Calculations on the reaction benzaldehyde → C7H6O(CH3)* (in which the surface's Si-C bond parts, with what it took from the surface in brackets) on methylated a-SiO$_{2}$ representing SiOCH, with surface densities of 2.8 nm⁻² for Si-CH$_{3}$ and 1.4 nm⁻² for OH (10 Pa gas pressure, 1.45 nm² cell) with transition-state theory on ωB97M-V//r2SCAN+rVV10 (remark: r2SCAN+rVV10 missed its lab check on sticking probabilities; a lower, reacted state exists; one patch of a glass that a learned potential made; the slab may have a lower form; with estimated vibrations) yield a log10 of the surface reaction rate constant relative to the adsorbed state, k in s⁻¹, T = 250 °C of -18.4.